crystal  space group  system  functional  remark  result
HfSiO4  I41/amd  Re substituting for Hf, 1 in 8  DFT-r2SCAN  -  net magnetic moment of the simulation cell (spin only) 0.999 Bohr magnetons; largest local magnetic moment (spin contribution) 0.845 Bohr magnetons
Al2 Mg1 Te4  Ama2, #40  -  DFT-PBEsol  -  E_f -0.49 eV atom⁻¹
Cu2 In1 Sn1  Pmmn, #59  (001) face, 14.2 Å film  DFT-HSE06  doubtful: it includes the strain energy of another functional's geometry  surface energy γ 0.83 J m-2
Sn3 Ti5  P6_3/mcm, #193  substitutional Y impurity at the Ti site (15-fold site), 1 in 20  SG4  doubtful: it includes the strain energy of another functional's geometry  ΔE_sub -0.40 eV
TlGaO2  Ima2  neutral Ar interstitial, 32-atom cell  DFT-r2SCAN  -  largest displacement of a host atom 1.561 Å
Si3 Sn1  P3m1, #156  substitutional As impurity at the Si site (site 3 of 9), 1 in 27  DFT-r2SCAN  -  density of states within about 0.4 eV of the Fermi energy 0.176 states/eV per atom
Co2 Sn1 Zr2  P4/mbm, #127  -  DFT (LDA)  -  calculated E_g 0.00 eV
FeCuAl  P4/nmm  (100) surface, 4.4 Å film  DFT-PBEsol  -  surface energy γ 2.29 J m-2